DFT results

With MACE-MPA-0 (machine-learned potential), we obtain for Cd4 Sc1 (I4/m) an elastic constant C44 of 17.60 GPa.